Calculated properties

MoCu (P4/mmm), (101) surface, 8.7 Å film; PET-OMAD-S (machine-learned potential); E_surf: 2.23 J m⁻²
tetragonal La4Y4Sc (I4/mmm), (001) surface, 7.6-Å-thick slab; HSE06 (remark: doubtful: it includes the strain energy of another functional's geometry); E_surf: 0.87 J m⁻²
tetragonal Nb3IrPt2 (P4/mmm), (110) surface, 4.0-Å-thick slab; PBEsol; E_surf: 2.74 J m⁻²
rhombohedral BaRhCu2 (R3m), (11-20) surface, 6.4-Å-thick slab; HSE06 (remark: doubtful: it includes the strain energy of another functional's geometry); E_surf: 0.85 J m⁻²